Calculated properties

Formula  Symmetry  Theory  Remark  E_hull (compound itself excluded from the hull) [meV/atom]
BaGa3AlThN6  P1  r²SCAN  -  97
(NH4)3CsGe4Br12  No. 146  r2SCAN+rVV10  -  -2
Al2BiSb  No. 160  r2SCAN+rVV10  with spin-orbit coupling  37
NaSnBi3  No. 160  r2SCAN+rVV10  with spin-orbit coupling  42